Simulation summary

Within HSE06, Ti on Al's site in wurtzite AlN in P63mc (in its lowest form at each charge) (remark: not checked against measurements) is found to have a change in charged-state formation energy at E_F = VBM, q = +1, hydrostatic ΔV/V = -1.5% of 55 meV, a change in charged-state formation energy at E_F = VBM, q = +1, hydrostatic ΔV/V = +1.5% of -52 meV, an E_form(ε_biax = -2%) − E_form(ε_biax = 0), (001) plane, q = +1, E_F = E_V of -15 meV, an E_form(ε_biax = +2%) − E_form(ε_biax = 0), (001) plane, q = +1, E_F = E_V of 9 meV, a change in defect formation energy at -1% strain under uniaxial stress along [100] for charge state +1, most favorable orientation, Fermi level at the VBM of -8 meV and a change in defect formation energy at +1% strain under uniaxial stress along [100] for charge state +1, most favorable orientation, Fermi level at the VBM of 4 meV. Within PBEsol + Boltzmann transport with a constant mean free path, NbAu2 in P6/mmm (r2SCAN structure) (remark: the same calculation in r2SCAN missed its lab check; the lattice has imaginary phonons at 295 K in one or more functionals; a component's sign depends on the scattering that is assumed; so anisotropic that a polycrystal's value can lie far from the mean) is found to have an ordinary Hall effect (OHE) coefficient in a weak a-axis magnetic field at 295 K (negative for electrons) of -0.847 ×10⁻¹⁰ m³/C, an ordinary Hall coefficient R_0 in the low-field limit (T = 295 K, H ∥ c, negative for electrons) of 12.2 ×10⁻¹⁰ m³/C and a 295 K ordinary Hall coeff. (low field, avg. over directions, − for electrons, + for holes) of 3.52 ×10⁻¹⁰ m³/C. Within PBEsol on HSE06 geometries, the vacancy–vacancy complex (VC–VSi) in 3C-SiC in F4̄3m (3C polytype, charge +1, spin 3/2, about C3v symmetry, nucleus: Si with 4 C at 1.84 to 1.89 Å, 1.84 Å from the atom with the most spin, mean of 6 alike) (remark: a state with opposed spins is lower; not HSE06's ground state) is found to have a net spin within the atom's Voronoi cell of 0.016 electrons. Within LAK on r2SCAN geometries, a Ga atom (bonded to 4 O; 3.22 Å from the defect) at interstitial H (charge -1; as H on metal; nearest metals Ga at 1.6 Å, Zn at 2.1 Å, Ga at 3.2 Å, Zn at 3.4 Å and In at 3.7 Å) in low-density amorphous structure of InGaZnO₄ at 4.75 grams per cubic centimetre (remark: such values missed their lab check; a learned potential made the glass; usually not the lowest form at this charge; the sign means little, as η is near 1) is found to have a ⁷¹Ga C_Q of 14.5 MHz. An O atom (bonded to 1 In and 2 Zn; 3.94 Å from the defect) at interstitial H (charge -1; as H on metal; nearest metals Zn at 1.7 Å, In at 1.9 Å, Zn at 2.5 Å, Zn at 3.2 Å and In at 3.3 Å) in amorphous In-Zn oxide (In:Zn = 1:1) was studied in r²SCAN (remark: not checked against measurements; a learned potential made the glass; usually not the lowest form at this charge; without the cell's charged background, about 0.2 eV higher per unit of positive charge; with the core hole its sign may differ), where its initial-state O 1s core-level binding energy shift relative to the O average in the defect-free film equals -0.70 eV and its O 1s BE shift (initial state only, same atom, defective minus pristine) equals 0.20 eV. one N atom replacing one O atom in amorphous In-Zn oxide (In:Zn atomic ratio 5:1) (O site, d(Zn–O) = 1.87, 1.91 Å and d(In–O) = 2.03 Å in the defect-free cell) was studied in HSE06 (relaxed in HSE06) (remark: a learned potential made the glass; not checked against measurements, and a related check on crystals missed; the RPA puts such levels lower in energy; one site in one model), where its (+/−) level's depth below the conduction band minimum equals 0.09 eV. Within PBEsol on r2SCAN+rVV10 geometries, V_O at the 180° (010) domain wall in orthorhombic Pca2_1 HfO₂ (wall without tetragonal-mode reversal or polar-layer shift, one q = 0 defect per 53 Å² of wall, located at (0.25, 0.75, 0.25) in the non-polar parent cell, 3-fold O site) (remark: not checked against measurements) is found to have a binding energy between defect and domain wall, E_b > 0 for attraction of 0.062 eV and a magnitude of the energy change of the defect from one domain to the other of 0.001 eV. Within HSE06 on r2SCAN geometries (VASP), V replacing Ge at the coherent twin interface with (111) twin plane in Ge in Fd3̄m (net charge +1 e) (remark: not checked against measurements; the charge may not stay on the guest) is found to have a ΔE_seg (site adjacent to the fault plane, nearest position, negative = segregation favored) of 0.000 eV and a ΔE_seg (most favorable site near the fault, negative = segregation favored) of -0.020 eV.